Computed values

Calculations on BaCa(BO$_3$)F (barium calcium fluoroborate) (#8) with r2SCAN yield an elastic constant (C44) of 25.3 GPa, an elastic constant (C55) of 32.5 GPa, an elastic constant (C66) of 6.7 GPa, an elastic constant (C15) of -1.7 GPa, an elastic constant (C25) of -1.4 GPa and an elastic constant (C35) of 0.5 GPa.